Computed values

compound; symmetry; system; theory; highest zone-center phonon frequency of the computed cell [cm^-1]; strain energy [meV per atom]; uniaxial stress σ (positive in tension) [GPa]
LiFeF4; Cmmm; +0.8% uniaxial strain along [100]; MACE-MPA-0 (machine-learned potential); 479.7; 0.365; 1.198